Computed values

## Ni$_5$Pd$_4$CoFe (Cm), +3% (001) biaxial strain
PBEsol results
unit-cell edge length a: 13.49 Å
lattice parameter b: 3.757 Å
unit-cell parameter c: 5.606 Å
volumetric mass density: 10.07 g/cm3
nearest-neighbor distance averaged over all atoms: 2.468 Å
shortest bond length from Co to its first coordination sphere: 2.439 Å